compound	space group	case	functional	CBM depth below vacuum [eV]
ReO2F3	P21/c	(10-4) face, terminated by OF (out of ReO2F2) over ReOF (out of ReO2F2) and F, from the bulk band edges	HSE	5.10
Na2Ni(SO4)2·4H2O	P21/c	(011) face, terminated by half a layer of O over half a layer of O, half a layer of O and Na, from the bulk band edges	HSE	2.40
EuBi2O4I	P4/mmm	(102) face, terminated by O over O and EuBi2I, from the bulk band edges	r²SCAN	5.27
BaMg2(BO3)2	P-1	(001) surface, ending in MgO over B, from the bulk band edges	HSE	0.79
Ca2GaMoO6	P21/c	(001) face, terminated by 2 O over GaMo, from the bulk band edges	HSE	3.64
chalcopyrite AgGaTe2	-	(001) face, terminated by half a layer of Te over AgGa, from the bulk band edges	r2SCAN+rVV10	4.00
LaScF6	Fm-3m	(100) surface, ending in F over LaScF4, from the bulk band edges	HSE	1.94
Zn2Si2AsP3	C2	(11-1) surface, ending in SiP over ZnP, from the bulk band edges	HSE	3.89
cubic perovskite SrGeO3	-	(100) face, terminated by SrO over GeO2, from the bulk band edges	r²SCAN	2.57
MnCrGeO6	P42nm	(100) face, terminated by 3 O over MnCrGe, from the bulk band edges	r2SCAN+U	7.17
RhSiTe	P21/c	(100) face, terminated by Te over Rh, from the bulk band edges	HSE	4.41
Be2Sn2As3P	C2	(100) face, terminated by half a layer of As over BeSn, from the bulk band edges	HSE	4.06